Calculated properties

MgSn₃O₄ in I4mm by rev-vdW-DF2 => calculated smallest direct gap 1.725 eV